Within DFT-PBEsol, Na4BaP2 in R-3m (remark: doubtful) is found to have a mean electronic relative permittivity of 8.492 and a long-wavelength refractive index (mean over directions) of 2.914.